{"compound": "BaAg2SnS4", "space_group": "I222", "system": "+1% biaxial strain in the (001) plane, other dimensions held", "method": "DFT-r2SCAN", "directional harmonic mean hole mass ⟨1/mh*⟩⁻¹ [m_0]": 0.475}
{"compound": "tetragonal GeF4", "space_group": "I4/mmm", "method": "PBE+D3(BJ)", "computed Eg (direct) [eV]": 4.176}